Q: What does r2SCAN+rVV10 give for a surface In atom (bonded to 5 O; 1.5 Å below the adsorbate-free surface's top heavy atom) beside the adsorbed product of the step O-H* + HfCl4 → O-HfCl3* + HCl on hydroxylated bixbyite In<sub>2</sub>O<sub>3</sub>(111) surface with 3.4 bridging OH groups per nm² (adsorbate coverage of 0.56 per nm²) (remark: the product may have lower forms)?
A: The smallest bond length d(In–O) is 2.08 angstrom and the longest In–O bond length is 2.28 angstrom.